Simulation summary

According to harmonic transition-state theory on optB88-vdW//rev-vdW-DF2, the reaction Ti(CH3NCH2)(N(CH3)2)3* → Ti(N(CH3)2)3* + CH3NCH2* on Si/Ti-terminated Ti5Si3(0001) (remark: the same calculation in rev-vdW-DF2 missed its lab check on barriers; the program warned about an electronic state; no saddle, as the path falls straight to the products) has a log10 of the forward rate constant in s⁻¹ at 200 °C of 11.7, a log10 of the forward rate constant in s⁻¹ at 300 °C of 11.8, a log10 of the forward rate constant in s⁻¹ at 400 °C of 11.9 and a log10 k_b (s⁻¹ per site, unit coverages) at 300 °C of 0.0. At the rev-vdW-DF2 level, COOH adsorbed on Ru(10-15) precovered with 0.6 cymene per nm² (1.69 nm² cell, cymene: p-cymene) (remark: the search may have missed a lower arrangement of the layer) shows an adsorbate net charge from Bader charge analysis of -0.49 e, an adsorption-induced work function change of 0.24 eV and a maximum harmonic vibrational wavenumber of the adsorbate of 3389 cm^-1.